Relaxed structures from a DFT study of interstitial O near the interface of monoclinic HfO2(001) on amorphous SiO2

They can include metastable forms and reference structures, such as a clean host or a free molecule. Learned potentials proposed many of the starting structures, and made any amorphous part.

A periodic cell (Hf50O179Si39, charge -1, net moment 1 μB), relaxed in r2SCAN:
268
Lattice="11.4649 0 0 0.1224 11.5557 0 0 0 26.6217" pbc="T T T"
O 10.502 1.846 0.13
O 0.537 4.093 0.081
O 2.894 8.65 0.13
O 7.946 8.832 0.129
O 3.462 11.331 0.101
O 1.177 6.743 0.225
O 6.187 4.169 0.312
O 2.797 2.308 0.529
O 9.656 5.318 0.543
O 0.601 9.328 0.546
O 7.467 0.249 0.67
Hf 5.69 11.411 0.723
O 5.46 7.009 0.819
Hf 3.544 6.787 1.014
Hf 10.007 9.032 1.006
Hf 0.796 2.253 1.247
Hf 7.782 4.503 1.269
Hf 9.141 0.801 1.439
Hf 4.76 3.201 1.401
Hf 0.154 5.601 1.614
Hf 2.433 10.119 1.581
Hf 6.842 7.992 1.712
O 1.211 0.332 1.787
O 8.33 2.7 1.824
O 3.635 4.891 1.762
O 5.878 9.733 1.907
O 10.647 7.369 2.018
O 5.509 1.462 2.381
O 10.157 10.706 2.422
O 7.782 6.177 2.493
O 0.945 3.792 2.564
O 3.325 8.381 2.6
O 8.637 8.69 2.744
O 10.838 1.774 2.757
O 6.32 4.04 2.836
O 1.734 6.301 2.812
O 3.9 10.995 2.782
O 8.193 0.593 3.34
O 3.592 2.875 3.256
O 10.381 5.15 3.277
O 1.284 9.765 3.297
O 5.941 7.611 3.544
Hf 0.24 0.03 3.676
Hf 7.18 2.328 3.725
Hf 2.662 4.637 3.717
Hf 9.524 6.997 3.746
Hf 4.874 9.377 3.78
Hf 4.018 1.074 4.06
Hf 8.692 10.316 4.133
Hf 10.896 3.374 4.192
Hf 6.361 5.702 4.209
Hf 1.815 7.958 4.159
O 1.974 0.819 4.408
O 8.889 3.107 4.5
O 4.358 5.433 4.476
O 6.681 10.08 4.467
O 11.266 7.593 4.568
O 5.918 1.334 5.07
O 1.356 3.67 5.112
O 8.27 5.949 5.148
O 10.586 10.575 5.061
O 3.694 8.277 5.187
O 11.182 1.488 5.334
O 6.634 3.804 5.395
O 2.105 6.119 5.417
O 8.985 8.409 5.389
O 4.404 10.757 5.364
O 3.642 2.057 5.927
O 1.405 9 5.936
O 10.548 4.353 6.041
O 8.322 11.238 5.996
O 6.003 6.59 6.088
Hf 1.633 1.763 6.288
Hf 6.311 10.984 6.342
Hf 8.51 4.059 6.396
Hf 3.971 6.389 6.402
Hf 10.887 8.67 6.357
Hf 9.936 0.443 6.731
Hf 5.376 2.763 6.761
Hf 0.825 5.129 6.804
Hf 7.744 7.365 6.825
Hf 3.147 9.685 6.777
O 8.879 2.172 7.043
O 2.171 11.477 7.043
O 4.394 4.546 7.126
O 6.722 9.127 7.094
O 11.351 6.91 7.23
O 6.267 1.058 7.713
O 1.701 3.387 7.708
O 10.937 10.298 7.66
O 8.634 5.669 7.801
O 4.05 7.987 7.79
O 0.132 1.346 7.914
O 7.034 3.657 7.998
O 2.502 5.967 8.037
O 4.815 10.552 7.954
O 9.389 8.225 8.058
O 2.054 9.341 8.531
O 8.967 0.138 8.614
O 4.323 2.459 8.568
O 11.368 4.874 8.695
O 6.715 7.074 8.707
Hf 1.109 11.153 8.889
Hf 7.986 1.881 8.985
Hf 3.373 4.251 8.984
Hf 5.702 8.838 8.97
Hf 10.3 6.586 9.106
Hf 4.745 0.626 9.342
Hf 0.268 2.962 9.314
O 9.642 3.096 9.366
Hf 7.133 5.227 9.438
Hf 9.439 9.834 9.425
Hf 2.539 7.597 9.495
O 2.735 0.272 9.688
O 7.426 9.608 9.694
O 5.114 4.956 9.842
O 0.569 7.225 9.965
O 11.329 10.189 10.24
O 6.637 0.839 10.3
O 2.102 3.219 10.305
O 8.986 5.532 10.448
O 4.48 7.75 10.426
O 0.471 1.116 10.454
O 7.287 3.391 10.545
O 5.164 10.241 10.537
O 2.848 5.64 10.633
O 9.229 1.705 10.846
O 9.765 8.003 10.777
O 4.378 1.627 11.118
O 2.177 8.883 11.139
O 11.289 3.801 11.264
O 9.036 10.735 11.276
Hf 9.238 3.719 11.507
O 6.737 6.084 11.537
Hf 2.327 1.192 11.551
Hf 4.745 5.929 11.646
Hf 7.094 10.451 11.635
Hf 10.563 0.252 11.766
Hf 6.224 2.193 11.842
Hf 0.194 8.373 11.785
Hf 1.595 4.587 12.023
Hf 3.926 9.46 11.964
O 7.435 8.678 12.314
Hf 8.443 7.019 12.357
O 3.142 11.159 12.376
O 5.083 3.83 12.55
O 1.497 6.9 12.565
O 2.573 2.881 12.835
O 11.198 10.069 12.788
O 0.781 0.598 12.965
O 7.226 0.65 12.953
O 7.824 2.997 13.016
O 4.051 7.668 13.038
O 9.408 4.994 13.059
O 5.534 10.464 13.121
O 3.303 5.356 13.236
O 10.518 7.155 13.216
O 9.778 1.303 13.334
Si 4.025 3.062 13.553
O 0.505 4.819 13.636
Si 2.743 6.843 13.596
O 4.794 1.559 13.663
Si 8.296 1.629 13.784
Si 10.628 5.636 13.934
O 1.632 9.492 14.112
Si 0.685 10.938 14.104
O 8.031 6.881 14.336
Si 5.156 11.548 14.265
O 3.946 10.847 15.029
O 3.85 3.507 15.056
O 2.338 7.218 15.122
O 10.788 10.81 15.069
O 1.445 0.173 15.34
O 8.056 1.753 15.392
O 6.075 0.208 15.473
O 10.456 5.421 15.538
Si 1.593 8.618 15.495
O 8.926 8.985 15.646
Si 8.137 7.564 15.772
O 11.506 8.435 15.894
Si 10.363 9.604 16.024
Si 2.773 11.025 16.11
Si 6.775 1.372 16.328
O 6.665 7.811 16.384
Si 4.471 3.559 16.528
O 5.841 2.688 16.57
O 2.358 9.515 16.612
O 4.677 5.13 16.829
O 8.857 6.713 16.986
Si 10.174 5.789 17.083
O 3.218 0.32 17.357
O 3.333 2.976 17.51
O 10.309 10.122 17.547
O 4.466 7.699 17.641
O 11.434 6.594 17.71
Si 5.982 8.293 17.747
O 7.124 0.755 17.785
O 6.216 9.88 17.85
Si 4.079 6.148 17.939
O 2.493 5.989 18.085
O 9.982 4.558 18.172
Si 2.935 1.615 18.272
O 1.38 1.623 18.683
Si 6.972 11.008 18.731
Si 1.102 6.323 18.817
Si 10.026 10.456 19.08
O 6.56 7.682 19.154
O 4.821 5.702 19.309
O 8.417 10.549 19.323
O 10.648 0.278 19.468
O 3.91 1.559 19.547
Si 10.646 4.294 19.658
O 0.605 5.072 19.716
O 1.295 7.629 19.731
Si 0.284 1.386 19.849
O 5.934 11.288 19.944
O 10.911 2.749 20.01
O 10.692 9.298 20.008
Si 6.045 6.444 20.052
O 7.284 5.449 20.296
O 1.769 10.073 20.483
Si 4.755 0.737 20.636
Si 0.687 8.855 20.559
O 9.714 4.839 20.869
O 1.107 0.955 21.202
O 5.714 1.766 21.422
Si 8.255 5.004 21.509
O 5.438 6.856 21.51
Si 2.145 11.211 21.591
O 3.743 11.541 21.555
O 5.161 4.23 22.004
O 7.678 3.582 22.098
O 0.537 8.437 22.12
Si 6.17 3.004 22.329
Si 5.011 5.734 22.597
O 8.261 6.177 22.658
O 1.69 10.602 23.046
O 3.531 5.877 23.166
Si 0.737 9.322 23.454
O 6.023 2.438 23.85
O 6 5.843 23.875
Si 7.402 6.607 23.985
O 10.766 9.802 23.992
O 7.13 8.173 24.263
O 10.134 0.702 24.353
O 11.23 2.994 24.444
O 1.733 4.651 24.4
O 8.276 10.424 24.529
O 3.522 1.442 24.603
Si 3.232 5.182 24.61
O 1.351 8.414 24.636
O 10.742 5.522 24.777
Si 9.805 10.771 24.835
Si 4.813 2.426 24.904
O 4.175 3.9 24.948
Si 0.343 4.362 25.093
Si 11.095 1.616 25.232
O 8.176 6.029 25.29
Si 7.276 9.412 25.321
O 1.132 1.075 25.686
O 5.947 10.199 25.747
O 3.457 6.216 25.77
Si 9.706 6.232 25.792
Si 2.765 1.101 25.998
O 10.152 7.744 26.022
Si 1.393 8.23 26.234
O 5.242 1.833 26.371
O 9.979 10.777 26.45

A periodic cell (Hf50O179Si39), relaxed in r2SCAN:
268
Lattice="11.4649 0 0 0.1224 11.5557 0 0 0 26.6217" pbc="T T T"
O 10.487 1.841 0.1
O 0.53 4.084 0.051
O 2.88 8.645 0.092
O 7.936 8.842 0.113
O 3.444 11.322 0.082
O 1.17 6.735 0.204
O 6.148 4.164 0.292
O 2.777 2.297 0.51
O 9.647 5.3 0.535
O 0.586 9.315 0.512
O 7.446 0.25 0.632
Hf 5.671 11.405 0.691
O 5.459 7.008 0.761
Hf 3.546 6.783 0.955
Hf 9.994 9.021 0.977
Hf 0.777 2.239 1.218
Hf 7.754 4.496 1.234
Hf 9.121 0.791 1.401
Hf 4.727 3.196 1.382
Hf 2.407 10.104 1.547
Hf 0.136 5.589 1.585
O 3.608 4.898 1.745
Hf 6.826 7.988 1.679
O 1.188 0.317 1.768
O 8.304 2.691 1.798
O 5.856 9.726 1.886
O 10.634 7.36 2.002
O 5.479 1.453 2.364
O 10.133 10.695 2.398
O 0.919 3.777 2.542
O 7.756 6.167 2.464
O 3.295 8.362 2.566
O 10.815 1.756 2.736
O 8.617 8.674 2.723
O 6.296 4.03 2.814
O 1.687 6.282 2.816
O 3.868 10.977 2.763
O 3.555 2.861 3.234
O 10.346 5.129 3.245
O 8.154 0.57 3.295
O 1.254 9.745 3.273
O 5.898 7.588 3.501
Hf 0.213 0.009 3.648
Hf 7.149 2.305 3.683
Hf 2.628 4.625 3.695
Hf 9.501 6.978 3.715
Hf 4.84 9.355 3.743
Hf 3.988 1.058 4.024
Hf 1.779 7.94 4.129
Hf 8.672 10.304 4.096
Hf 10.867 3.36 4.155
Hf 6.329 5.692 4.173
O 1.945 0.795 4.395
O 6.657 10.041 4.449
O 8.861 3.068 4.484
O 4.328 5.406 4.466
O 11.235 7.568 4.562
O 5.88 1.317 5.039
O 10.555 10.554 5.04
O 1.323 3.644 5.101
O 8.234 5.932 5.122
O 3.658 8.253 5.159
O 11.155 1.47 5.328
O 4.376 10.731 5.34
O 6.604 3.786 5.372
O 2.071 6.088 5.413
O 8.956 8.391 5.374
O 3.607 2.045 5.904
O 1.373 8.975 5.923
O 8.287 11.271 5.939
O 10.513 4.363 5.985
O 5.97 6.589 6.057
Hf 1.605 1.733 6.266
Hf 8.483 4.05 6.348
Hf 10.857 8.634 6.342
Hf 6.284 10.954 6.293
Hf 3.938 6.372 6.373
Hf 9.905 0.424 6.703
Hf 5.33 2.757 6.71
Hf 3.116 9.659 6.746
Hf 0.791 5.078 6.783
Hf 7.714 7.345 6.795
O 2.145 11.45 7.03
O 8.907 2.201 7.073
O 4.382 4.54 7.122
O 6.713 9.117 7.086
O 11.327 6.861 7.228
O 10.896 10.289 7.636
O 6.23 1.047 7.668
O 1.703 3.359 7.706
O 8.599 5.644 7.782
O 4.017 7.963 7.769
O 0.121 1.319 7.936
O 4.79 10.531 7.928
O 7.008 3.635 7.979
O 2.467 5.928 8.039
O 9.368 8.197 8.034
O 8.858 0.096 8.536
O 4.311 2.443 8.548
O 2.024 9.311 8.513
O 11.217 4.724 8.645
O 6.686 7.043 8.688
Hf 7.841 1.826 8.887
Hf 5.676 8.812 8.943
Hf 1.086 11.116 8.875
Hf 3.382 4.241 8.975
Hf 10.259 6.533 9.072
Hf 4.691 0.598 9.304
Hf 0.341 2.912 9.328
Hf 7.119 5.205 9.43
Hf 9.393 9.828 9.38
Hf 2.511 7.565 9.467
O 9.66 2.743 9.565
O 2.705 0.266 9.669
O 7.394 9.556 9.706
O 5.111 4.927 9.854
O 0.545 7.122 9.923
O 11.281 10.143 10.192
O 6.58 0.82 10.265
O 2.11 3.197 10.309
O 8.985 5.421 10.426
O 4.455 7.732 10.403
O 0.474 1.042 10.525
O 7.306 3.336 10.516
O 5.133 10.229 10.51
O 9.308 1.752 10.608
O 2.844 5.619 10.647
O 9.705 7.94 10.728
O 4.338 1.613 11.094
O 2.136 8.843 11.115
O 8.98 10.841 11.195
O 11.279 3.79 11.263
O 6.731 6.09 11.534
Hf 2.328 1.191 11.554
Hf 9.225 3.699 11.583
Hf 7.06 10.449 11.612
Hf 4.726 5.926 11.65
Hf 0.132 8.289 11.725
Hf 10.613 0.053 11.84
Hf 6.173 2.192 11.807
Hf 3.885 9.447 11.916
Hf 1.574 4.591 12.046
O 7.462 8.715 12.349
Hf 8.419 7.034 12.375
O 3.074 11.132 12.351
O 5.042 3.839 12.523
O 1.474 6.892 12.587
O 11.043 9.879 12.702
O 2.554 2.884 12.846
O 7.201 0.65 12.906
O 7.725 3.011 13.012
O 4.033 7.686 13.017
O 0.766 0.631 13.114
O 9.725 1.426 13.117
O 9.364 4.948 13.111
O 5.476 10.475 13.104
O 10.492 7.09 13.176
O 3.288 5.379 13.277
O 4.787 1.571 13.632
Si 4.01 3.073 13.555
Si 2.727 6.875 13.605
Si 8.268 1.639 13.723
O 0.478 4.79 13.652
Si 10.601 5.609 13.952
Si 5.039 0.015 14.257
O 1.619 9.784 14.255
O 8.081 6.93 14.357
Si 0.851 11.258 14.435
O 3.85 3.495 15.063
O 2.317 7.381 15.091
O 3.934 10.969 15.078
O 10.828 11.007 15.072
O 8.122 1.71 15.34
O 6.119 0.212 15.431
Si 1.605 8.774 15.54
O 8.954 9.125 15.539
O 10.436 5.422 15.553
O 1.548 0.404 15.674
Si 8.218 7.678 15.762
O 11.515 8.608 15.93
Si 10.358 9.763 16
Si 6.828 1.373 16.289
Si 2.902 11.104 16.297
O 6.752 7.869 16.396
O 5.915 2.709 16.489
Si 4.538 3.573 16.508
O 2.413 9.592 16.698
O 4.738 5.15 16.775
O 9.014 6.914 16.983
Si 10.25 5.881 17.091
O 3.425 0.322 17.549
O 3.444 2.984 17.532
O 10.235 10.3 17.506
O 0.132 6.609 17.615
O 4.555 7.705 17.646
O 7.159 0.779 17.755
Si 6.065 8.314 17.772
Si 4.182 6.147 17.928
O 6.28 9.902 17.874
O 2.603 5.99 18.121
O 10.007 4.702 18.222
Si 3.05 1.672 18.373
O 1.477 1.64 18.705
Si 7.002 11.06 18.743
Si 1.199 6.376 18.797
Si 10.045 10.556 19.075
O 6.648 7.688 19.167
O 4.963 5.663 19.259
O 8.445 10.644 19.373
O 10.7 0.354 19.476
O 3.971 1.716 19.684
Si 10.704 4.382 19.686
O 0.652 5.177 19.733
O 1.366 7.717 19.664
Si 0.352 1.45 19.858
O 10.744 9.354 19.916
O 5.926 11.345 19.915
O 11.001 2.829 19.967
Si 6.137 6.434 20.049
O 7.379 5.456 20.323
Si 0.729 8.92 20.506
O 1.8 10.148 20.468
Si 4.803 0.782 20.698
O 9.793 4.862 20.939
O 1.147 1.016 21.227
O 5.827 1.721 21.51
O 5.468 6.832 21.484
O 3.653 0.015 21.582
Si 8.324 5.015 21.558
Si 2.172 11.258 21.606
O 5.216 4.202 21.983
O 7.744 3.595 22.149
O 0.546 8.482 22.06
Si 6.24 3.006 22.371
Si 5.03 5.707 22.565
O 8.292 6.188 22.703
O 1.695 10.621 23.042
O 3.538 5.838 23.107
Si 0.736 9.334 23.419
O 6.057 2.481 23.903
O 5.994 5.828 23.861
Si 7.387 6.6 24.002
O 10.761 9.8 23.964
O 10.122 0.697 24.326
O 7.108 8.164 24.263
O 11.232 2.984 24.412
O 1.703 4.683 24.36
O 8.266 10.417 24.503
O 3.527 1.434 24.584
Si 3.213 5.18 24.562
O 1.334 8.402 24.597
O 10.7 5.5 24.757
Si 9.796 10.765 24.806
Si 4.805 2.433 24.901
O 4.133 3.892 24.936
Si 0.326 4.358 25.062
Si 11.086 1.61 25.201
O 8.135 6.021 25.326
Si 7.264 9.414 25.301
O 1.121 1.067 25.664
O 3.447 6.228 25.712
O 5.931 10.197 25.723
Si 9.682 6.214 25.783
Si 2.755 1.093 25.972
O 10.134 7.725 26.005
Si 1.38 8.218 26.195
O 5.214 1.829 26.371
O 9.967 10.77 26.424

A periodic cell (Hf50O179Si39), relaxed in r2SCAN:
268
Lattice="11.4649 0 0 0.1224 11.5557 0 0 0 26.6217" pbc="T T T"
O 0.532 4.079 0.047
O 10.494 1.835 0.099
O 2.883 8.642 0.089
O 7.942 8.837 0.107
O 3.453 11.321 0.082
O 1.18 6.728 0.206
O 6.167 4.162 0.294
O 2.787 2.297 0.51
O 9.646 5.296 0.52
O 0.592 9.312 0.513
O 7.45 0.25 0.632
Hf 5.676 11.402 0.702
O 5.467 7.01 0.755
Hf 3.556 6.781 0.954
Hf 10.002 9.014 0.976
Hf 0.787 2.233 1.214
Hf 7.772 4.487 1.239
Hf 9.131 0.78 1.401
Hf 4.743 3.193 1.38
Hf 2.422 10.1 1.546
Hf 0.146 5.581 1.579
O 3.629 4.897 1.745
Hf 6.84 7.98 1.675
O 1.204 0.312 1.767
O 8.321 2.683 1.802
O 5.879 9.721 1.891
O 10.646 7.352 1.997
O 5.493 1.449 2.361
O 10.149 10.687 2.402
O 0.934 3.772 2.537
O 7.769 6.162 2.461
O 3.314 8.357 2.564
O 10.83 1.748 2.733
O 8.632 8.667 2.719
O 6.313 4.021 2.819
O 1.701 6.275 2.812
O 3.89 10.972 2.757
O 3.569 2.855 3.228
O 10.351 5.118 3.23
O 8.166 0.56 3.291
O 1.275 9.739 3.272
O 5.913 7.579 3.498
Hf 0.236 0.006 3.648
Hf 7.17 2.298 3.686
Hf 2.647 4.62 3.691
Hf 9.519 6.972 3.708
Hf 4.865 9.351 3.743
Hf 4.005 1.056 4.022
Hf 10.887 3.354 4.149
Hf 1.805 7.933 4.126
Hf 8.695 10.299 4.096
Hf 6.346 5.686 4.171
O 1.967 0.788 4.396
O 8.883 3.05 4.491
O 4.349 5.389 4.471
O 6.683 10.032 4.451
O 11.259 7.56 4.555
O 5.899 1.312 5.032
O 10.581 10.55 5.042
O 1.343 3.636 5.092
O 8.253 5.927 5.113
O 3.685 8.245 5.158
O 11.18 1.469 5.324
O 4.402 10.725 5.341
O 6.631 3.78 5.382
O 2.097 6.081 5.411
O 8.981 8.386 5.366
O 3.63 2.047 5.898
O 1.401 8.972 5.918
O 8.315 11.281 5.935
O 10.534 4.379 5.96
O 5.991 6.582 6.055
Hf 1.627 1.739 6.271
Hf 8.513 4.056 6.343
Hf 10.887 8.622 6.333
Hf 6.313 10.955 6.295
Hf 3.963 6.353 6.378
Hf 9.941 0.416 6.702
Hf 5.355 2.743 6.713
Hf 3.15 9.646 6.74
Hf 0.813 5.066 6.779
Hf 7.736 7.341 6.784
O 2.185 11.445 7.028
O 8.986 2.224 7.097
O 4.408 4.529 7.136
O 6.743 9.113 7.088
O 11.362 6.862 7.225
O 10.926 10.274 7.637
O 6.255 1.043 7.655
O 1.698 3.354 7.699
O 8.619 5.65 7.765
O 4.051 7.952 7.769
O 0.146 1.294 7.925
O 4.824 10.518 7.934
O 7.055 3.627 7.995
O 2.493 5.918 8.044
O 9.392 8.19 8.021
O 8.889 0.092 8.528
O 4.322 2.425 8.539
O 2.059 9.298 8.51
O 11.212 4.722 8.613
O 6.709 7.032 8.685
Hf 7.959 1.879 8.896
Hf 5.709 8.805 8.945
Hf 1.146 11.119 8.855
Hf 3.373 4.209 8.977
Hf 10.284 6.521 9.062
Hf 4.766 0.597 9.287
Hf 0.223 2.902 9.346
Hf 9.432 9.824 9.342
Hf 7.145 5.206 9.435
Hf 2.552 7.556 9.461
O 2.769 0.239 9.666
O 7.439 9.549 9.695
O 9.688 2.501 9.792
O 5.14 4.879 9.873
O 0.587 7.101 9.92
O 11.331 10.113 10.183
O 6.651 0.843 10.255
O 2.082 3.172 10.292
O 9.011 5.402 10.392
O 4.488 7.726 10.402
O 0.523 0.994 10.508
O 7.386 3.297 10.547
O 5.187 10.227 10.529
O 2.882 5.601 10.65
O 9.747 7.922 10.719
O 4.381 1.623 11.074
O 2.178 8.838 11.125
O 9.037 10.908 11.13
O 11.315 3.889 11.232
Hf 2.375 1.202 11.513
O 6.762 6.097 11.517
Hf 9.287 3.639 11.556
Hf 4.759 5.915 11.645
Hf 7.117 10.451 11.59
Hf 0.174 8.229 11.717
Hf 6.192 2.198 11.812
Hf 10.841 11.487 11.774
Hf 3.913 9.469 11.931
Hf 1.607 4.585 12.037
O 7.553 8.735 12.336
Hf 8.461 7.015 12.361
O 3.107 11.157 12.377
O 5.071 3.852 12.539
O 9.731 1.66 12.565
O 1.519 6.867 12.592
O 11.079 9.813 12.716
O 7.31 0.647 12.848
O 2.594 2.876 12.817
O 4.061 7.705 13.025
O 0.742 0.629 13.111
O 7.704 3.038 13.074
O 9.401 4.936 13.076
O 5.565 10.529 13.121
O 10.531 7.066 13.171
O 3.339 5.379 13.301
Si 8.416 1.662 13.523
O 4.858 1.599 13.615
Si 4.032 3.082 13.56
Si 2.77 6.874 13.618
O 0.516 4.764 13.658
Si 10.631 5.577 13.938
Si 5.18 0.078 14.28
O 8.082 6.933 14.334
O 1.686 9.795 14.257
Si 0.908 11.264 14.434
O 8.846 1.479 15.106
O 3.77 3.403 15.08
O 2.347 7.391 15.099
O 10.887 11.008 15.075
O 4.116 11.025 15.158
O 6.32 0.414 15.388
O 10.442 5.414 15.539
O 9.027 9.096 15.519
O 1.647 0.423 15.627
Si 1.671 8.799 15.555
Si 8.225 7.683 15.737
O 7.973 2.374 15.885
O 0.128 8.664 15.998
Si 10.395 9.778 16.022
Si 2.992 11.138 16.293
O 6.761 7.945 16.358
Si 6.701 1.505 16.514
Si 4.305 3.579 16.576
O 4.552 5.158 16.736
O 2.512 9.624 16.684
O 5.636 2.686 16.771
O 8.964 6.874 16.961
Si 10.211 5.857 17.075
O 10.185 10.329 17.518
O 3.438 0.384 17.561
O 3.156 3.045 17.576
O 11.526 6.621 17.628
O 4.533 7.708 17.588
Si 6.034 8.322 17.735
O 7.009 0.788 17.916
Si 4.111 6.177 17.912
O 6.17 9.914 17.885
O 2.541 6.06 18.147
O 9.975 4.676 18.201
Si 2.944 1.678 18.409
O 1.388 1.489 18.756
Si 1.127 6.401 18.811
Si 6.883 11.019 18.824
O 6.619 7.683 19.123
Si 9.948 10.539 19.094
O 4.933 5.668 19.208
O 8.345 10.574 19.388
O 10.552 0.35 19.549
O 3.911 1.745 19.69
Si 10.665 4.374 19.668
O 0.608 5.176 19.729
O 1.288 7.736 19.682
Si 0.245 1.411 19.903
O 10.662 9.342 19.929
O 10.959 2.825 19.956
Si 6.103 6.433 20.012
O 5.806 11.274 20.001
O 7.341 5.454 20.294
Si 0.648 8.931 20.528
O 1.708 10.17 20.494
Si 4.716 0.795 20.72
O 9.755 4.865 20.915
O 1.019 1.013 21.294
O 5.431 6.834 21.445
O 5.771 1.73 21.496
Si 8.287 5.019 21.531
O 3.548 0.068 21.609
Si 2.079 11.272 21.642
O 5.191 4.214 21.976
O 7.713 3.595 22.12
O 0.483 8.48 22.078
Si 6.21 3.011 22.355
Si 5.012 5.724 22.548
O 8.267 6.197 22.669
O 3.525 5.85 23.105
O 1.641 10.612 23.076
Si 0.694 9.316 23.442
O 5.982 5.857 23.838
O 6.052 2.481 23.887
Si 7.384 6.614 23.981
O 10.721 9.77 23.995
O 10.134 0.687 24.327
O 7.117 8.179 24.25
O 11.234 2.979 24.409
O 1.709 4.673 24.36
O 8.246 10.445 24.519
O 3.53 1.436 24.583
Si 3.217 5.181 24.559
O 1.319 8.383 24.601
O 10.709 5.498 24.749
Si 9.78 10.77 24.82
Si 4.809 2.435 24.898
O 4.144 3.897 24.93
Si 0.33 4.353 25.058
Si 11.094 1.606 25.201
O 8.143 6.026 25.294
Si 7.258 9.418 25.304
O 1.13 1.069 25.668
O 3.451 6.226 25.711
O 5.921 10.187 25.735
Si 9.684 6.211 25.77
Si 2.764 1.093 25.973
O 10.142 7.718 26.008
Si 1.382 8.212 26.199
O 5.223 1.83 26.365
O 9.962 10.774 26.437
